r2SCAN+rVV10 gives a (001)-stacked superlattice of perovskite-structured BaTiO<sub>3</sub> and BaZrO<sub>3</sub> (2 and 2 cation planes in turn, stress-free, space group Pnc2) (remark: not checked against measurements) a largest deviation of O from its ideal lattice site of 0.18 angstrom.
r2SCAN+rVV10 predicts that perovskite BaTiO3 with 1 In for Ti and 1 interstitial H in 8 formula units (lowest arrangement found, stress-free, space group P1) (remark: not checked against measurements) has a largest deviation of O from its ideal lattice site of 0.26 angstrom, an average H bond length of 0.973 angstrom, a shortest H bond length of 0.973 angstrom and a H effective coordination number of 1.